Calculated properties

| formula | space group | system | method | remark | result | measured |
|---|---|---|---|---|---|---|
| Zr4Zn3In | P4/mmm, no. 123 | - | SevenNet-0 (machine-learned potential) | without LO-TO splitting | ω_max(Γ) 189 1/cm | - |
| MoB3 | R-3m | +2.4% biaxial strain in the (0001) plane | DFT-r2SCAN | - | volume 9.4 Å³ per atom | - |
| MgCa2S3 | Immm, no. 71 | - | MACE-MPA-0 (machine-learned potential) | without LO-TO splitting | ω_max(Γ) 259 1/cm | - |
| SnO | Pmn21, no. 31 | +2% biaxial strain parallel to (001) | r2SCAN+rVV10 | - | calculated Eg 1.77 eV | unstrained SnO (P4/nmm): band gap 0.7 eV (indirect, approximate) |
| chalcopyrite CdSnAs2 | I-42d, no. 122 | - | DFT-r2SCAN | doubtful: differences from other cells or methods may come from unequal k-meshes, smearings or other settings; without LO-TO splitting | ω_max(Γ) 226 1/cm | - |
| SrAl2O4 | Fd-3m, no. 227 | - | DFT (LDA) | - | directionally averaged hole effective mass (harmonic mean) 1.970 m_e | - |
| ordered Zr0.25Ti0.75Te2 | R-3m, no. 166 | under uniaxial strain of -1% in the [1-100] direction | OFR2 | - | mean density of states in a window of roughly ±0.4 eV centred on EF 0.425 states/eV per atom | - |
| GaAl2P3 | P3m1, no. 156 | [0001] axis strained by -2.4%, remaining dimensions unchanged | DFT-HSE06 | - | calculated direct band gap 2.853 eV | - |